Computed values

| compound | space group | functional | remark | density of states within about 0.2 eV of the Fermi level [states/eV per atom] |
|---|---|---|---|---|
| BLi6Si2 | #189 | DFT (PBE) | doubtful | 0.291 |